Simulation summary

Crystal; Case; Method; Remark; Result
clean (111) surface of Cu2O; "Al atom (in C4H10AlO; bonded to O and C, and to 2 O of the surface) of reacted AlMe2(OiPr) (split into C4H10AlO (on Cu and O) and CH3 (on O)), adsorbed at a surface density of 0.81 × 10¹⁴ per cm²"; HSE06 ΔSCF on r²SCAN+rVV10 geometries; "not checked against measurements; another termination may be more stable; the surface is metastable, as it has a lower form; includes a rearrangement of the slab; other products may be lower"; Al 2p3/2 binding energy shift vs. gaseous dimethylaluminum isopropoxide (reference Al bonded to O and 2 C) -1.01 eV
clean (0001)-oriented α-Al2O3 surface; "surface Al atom (bonded to 3 O, and to Cl of the adsorbate; 0.4 Å above the adsorbate-free surface's top heavy atom) beside reacted WOCl4 (split into Cl2OW (on Al and O) and 2 × Cl (on Al)), adsorbed at a surface density of 0.73 × 10¹⁴ per cm²"; r²SCAN ΔSCF on r²SCAN+rVV10 geometries; "its lab check passed, but had no case like this; other products may be lower"; "Al 2p3/2 binding energy shift relative to the substrate peak 0.38 eV; initial-state contribution to the Al 2p3/2 core-level shift relative to the substrate peak 0.17 eV; Al 2p3/2 XPS shift due to final-state effects, measured from the substrate's own peak 0.21 eV"